First-principles data

bare Rh(111), surface Rh atom (bonded to H and 9 Rh, and to 2 B of the adsorbate; 0.1 Å above the adsorbate-free surface's top heavy atom) beside reacted B2H6 (split into B2H5 (on Rh) and H (on Rh)), coverage 1.01 per nm² by PBEsol ΔSCF on r2SCAN+rVV10 geometries (remark: its lab check passed, but had no case like this; other products may be lower) => rhodium 3d5/2 electron binding energy below the Fermi level after calibration against a single experimental peak 307.30 eV, Rh 3d5/2 relative binding energy (substrate line set to zero) 0.08 eV